crystal, space group, method, remark, result
CaMgGe (calcium magnesium germanide), No. 129, HSE06 hybrid DFT, -, C33 89.72 GPa; C44 39.34 GPa; isotropic Poisson ratio (VRH) 0.186; v_L (polycrystal) 5.603 km s⁻¹; S-wave velocity of the polycrystalline material 3.479 km s⁻¹; Debye temperature Θ_D from the average sound velocity 396.9 K
GaTaO4 (gallium tantalum oxide), No. 65, MACE-MPA-0 (machine-learned potential), without LO-TO splitting, ω_max(Γ) 778 cm^-1